Relaxed structures from a DFT study of the aqueous equilibrium [Fe(H2O)6]³⁺ + C4H5NO4²⁻ ⇌ [Fe(C4H5NO4)(H2O)3]⁺ + 3 H2O; ligand, in any protonation state: iminodiacetate

They can include metastable forms and fragments. Learned potentials proposed many of the starting structures.

A dissolved species (4 C, 1 Fe, 11 H, 1 N and 7 O atoms, charge +1, sextet), relaxed in B3LYP-D4 in a continuum of water:
24
pbc="F F F"
Fe -0.757 -0.204 -0.444
N 1.286 -0.148 0.299
C 1.296 -0.675 1.669
C 0.139 -1.655 1.851
O -0.809 -1.563 0.96
O 0.108 -2.441 2.793
C 1.83 1.193 0.064
C 1.138 1.822 -1.144
O 0.003 1.272 -1.478
O 1.616 2.794 -1.722
H 1.756 -0.815 -0.32
H 1.135 0.151 2.378
H 2.248 -1.164 1.924
H 1.608 1.833 0.932
H 2.92 1.186 -0.087
O -1.443 1.195 0.955
O -0.292 -1.602 -1.912
O -2.718 -0.288 -1.159
H -1.714 2.068 0.626
H -2.116 0.913 1.597
H -0.312 -1.31 -2.84
H -0.741 -2.464 -1.88
H -3.311 0.462 -0.982
H -2.871 -0.559 -2.08

A dissolved species with 12 outer waters (4 C, 1 Fe, 35 H, 1 N and 19 O atoms, charge +1, sextet), relaxed in B3LYP-D4 in a continuum of water:
60
pbc="F F F"
Fe 0.205 -0.278 0.411
N 2.256 -0.553 1.086
C 2.257 -0.798 2.531
C 0.898 -1.312 2.996
O -0.071 -1.217 2.145
O 0.751 -1.75 4.143
C 3.053 0.571 0.586
C 2.46 1.081 -0.721
O 1.253 0.69 -0.979
O 3.09 1.855 -1.449
H 2.559 -1.397 0.575
H 2.436 0.145 3.069
H 3.041 -1.509 2.836
H 3.01 1.405 1.302
H 4.111 0.307 0.436
O 0.1 1.499 1.481
O 0.204 -2.061 -0.566
O -1.634 0.194 -0.311
H -0.103 2.284 0.894
H -0.557 1.495 2.227
H 0.657 -2.137 -1.45
H -0.688 -2.522 -0.631
H -2.386 0.351 0.326
H -1.979 -0.247 -1.135
O 0.292 2.442 -4.831
H 0.58 2.932 -4.023
H -0.566 2.827 -5.066
O -2.212 -3.094 -0.686
H -2.521 -2.762 0.194
H -2.521 -2.444 -1.345
O -1.791 -0.91 4.895
H -0.921 -1.32 4.679
H -2.436 -1.45 4.409
O 0.118 0.084 -3.434
H 0.139 0.857 -4.049
H 0.489 0.434 -2.593
O -3.489 0.518 1.552
H -2.985 0.959 2.282
H -4.301 1.03 1.421
O -0.412 3.552 -0.156
H 0.138 3.551 -0.976
H -1.326 3.477 -0.47
O 3.516 -2.341 -0.877
H 2.894 -2.29 -1.632
H 3.608 -3.289 -0.7
O -2.283 -0.941 -2.63
H -1.453 -0.583 -3.042
H -3.016 -0.524 -3.107
O -2.737 -2.188 1.883
H -1.813 -1.953 2.106
H -3.175 -1.317 1.797
O 1.525 -2.166 -2.897
H 1.095 -1.384 -3.322
H 1.34 -2.925 -3.47
O -1.753 1.384 3.445
H -1.883 2.147 4.028
H -1.739 0.58 4.033
O 1.178 3.574 -2.458
H 1.925 2.983 -2.195
H 1.574 4.453 -2.568
